First-principles data

compound	symmetry	theory	formation energy [eV atom⁻¹]
Mn₄Sb₂Se	#137	r2SCAN+rVV10	-0.32